DFT results

VO in Pmmn, double counting: following, kelvin: 600 | r2SCAN+DMFT at 600 K | magnetic-ion PDOS normalized to the total DOS at the poorer DMFT gap edge (0 when the gap is absent or determined by a wide band) 92 %
defect chalcopyrite manganese gallium selenide, double counting: following, kelvin: 600 | r2SCAN+DMFT at 600 K | magnetic-ion PDOS normalized to the total DOS at the poorer DMFT gap edge (0 when the gap is absent or determined by a wide band) 0.00 %
Ti₃Mn in Fm3̄m, no. 225, double counting: fixed, kelvin: 600 | r2SCAN+DMFT at 600 K with a fixed double counting | magnetic-ion PDOS normalized to the total DOS at the poorer DMFT gap edge (0 when the gap is absent or determined by a wide band) 0.00 %
Dy2MnTcO6 in P21/c, double counting: following, kelvin: 600 | PBEsol+DMFT at 600 K (remark: 4f levels left out) | magnetic-ion PDOS normalized to the total DOS at the poorer DMFT gap edge (0 when the gap is absent or determined by a wide band) 64 %